Computed values

When a free-standing Hf0.5Zr0.5O2 slab (parent phase: monoclinic P21/c, orientation: (001), cation layers: 6) (Hf–Zr plane-alternated film, 2×1 periodicity, bare, 2 Lu_Hf and 1 V_O per cell of area 53 Å², dopants in the middle layers) is calculated with LDA on r2SCAN+rVV10 geometries (remark: not checked against measurements), the E_sol(Lu), bixbyite Lu2O3 consumed, monoclinic HfO2 released is 0.489 eV per Lu.